Simulation summary

## trigonal AlCu<sub>2</sub>Ag<sub>2</sub> [P3m1, no. 156]
r²SCAN+D3(BJ) results
DOS within ~0.4 eV of E<sub>F</sub>: 0.278 states/eV per atom

## Mg15Sb [P-6m2]
r²SCAN+SOC results
DOS within ~0.4 eV of E<sub>F</sub>: 0.373 states/eV per atom

## tetragonal Ga<sub>4</sub>ZnAu<sub>3</sub>La<sub>2</sub> [P-4m2, no. 115], neutral Ga monovacancy (VGa) (site 3 of 3), 30-atom host supercell
PBEsol results
DOS within ~0.4 eV of E<sub>F</sub>: 0.533 states/eV per atom

## tetragonal PtTi<sub>2</sub>Ge<sub>2</sub> [P4/mbm, no. 127]
PBEsol results
DOS within ~0.4 eV of E<sub>F</sub>: 0.692 states/eV per atom
Hill shear modulus: 81.49 GPa
E<sub>Hill</sub>: 209.8 GPa
elastic constant C<sub>11</sub>: 281.9 GPa
elastic constant C<sub>12</sub>: 137.6 GPa
elastic constant C<sub>13</sub>: 116.4 GPa

## tetragonal La<sub>4</sub>GeAs<sub>2</sub> [I-42d, no. 122], Si substituting for Ge (SiGe), site fraction 1/4
r2SCAN results
DOS within ~0.4 eV of E<sub>F</sub>: 0.804 states/eV per atom

## orthorhombic Zn<sub>2</sub>MoZr<sub>3</sub> [Cmmm, no. 65]
r²SCAN+SOC results
DOS within ~0.4 eV of E<sub>F</sub>: 0.769 states/eV per atom

## tetragonal Mo<sub>2</sub>W<sub>5</sub>Nb [I4/mmm, no. 139], neutral W monovacancy (VW) (next to 8 W), 32-atom host supercell
SG4 results
DOS within ~0.4 eV of E<sub>F</sub>: 0.530 states/eV per atom

## hexagonal Ru<sub>3</sub>Sc<sub>3</sub>BP<sub>2</sub> [P-62m, no. 189], Cu substituting for Ru (CuRu), 16.7% Cu-doped
PBEsol results
DOS within ~0.4 eV of E<sub>F</sub>: 0.365 states/eV per atom